Calculated properties

We ran HSE06 on an As atom (bonded to 1 Al at 2.45 Å and 3 Ga at 2.46 Å; 2.1 Å into the Al0.25Ga0.75As from the interface) in a stack of pseudomorphic Al₀.₂₅Ga₀.₇₅As/GaAs(001) (remark: one small model of the interface; the alloy is an ordered stand-in) and found that its IAO atomic charge of arsenic in the electronic ground state is -0.14 e.
We ran HSE06 on an As atom (bonded to 4 Ga at 2.46 Å; 9.2 Å into the GaAs from the interface) in a stack of pseudomorphic AlAs/GaAs(001) (remark: one small model of the interface) and found that its IAO atomic charge of arsenic in the electronic ground state is -0.08 e.
When an As atom (bonded to 3 Ga at 2.42 to 2.49 Å and 2 Hf at 2.85 Å; 1.3 Å into the GaAs from the interface) in a stack of HfO₂-covered GaAs(110) is calculated with HSE06 (remark: one small model of the interface), the IAO atomic charge of arsenic in the electronic ground state is -0.39 e.
When an As atom (bonded to 2 Ga at 2.49 Å and 2 In at 2.62 Å; 9.5 Å into the In0.5Ga0.5As from the interface) in a stack of pseudomorphic In0.5Al0.5As on In0.5Ga0.5As(001) is calculated with HSE06 (remark: one small model of the interface; the alloy is an ordered stand-in), the IAO atomic charge of arsenic in the electronic ground state is -0.17 e.
We ran HSE06 on an As atom (bonded to 1 As at 2.55 Å, 1 Ga at 2.59 Å and 1 In at 2.76 Å; 0.0 Å from the defect's centre; 0.9 Å into the In0.5Ga0.5As from the interface) at an As dangling bond (backed by one Al, one Ga and one In) (charge +1; 0.9 Å into the In0.5Ga0.5As from the interface) in a stack of Al₂O₃/In₀.₅Ga₀.₅As(001) stack (As-terminated substrate) (remark: one small model of the interface; the alloy is an ordered stand-in; atoms move off their sites; the defect has rebonded away from its first site) and found that its IAO atomic charge of arsenic in the electronic ground state is -0.14 e.
We ran HSE06 on an As atom (bonded to 4 Ga at 2.45 to 2.46 Å; 7.6 Å into the GaAs from the interface) in a stack of Al₂O₃/GaAs(001) stack (Ga-terminated substrate) (remark: one small model of the interface) and found that its IAO atomic charge of arsenic in the electronic ground state is -0.08 e.
We ran HSE06 on an As atom (bonded to 4 In at 2.61 to 2.89 Å; 1.9 Å into the InAs from the interface) in a stack of HfO₂/InAs(001) stack (In-terminated substrate) (remark: one small model of the interface) and found that its IAO atomic charge of arsenic in the electronic ground state is -0.28 e.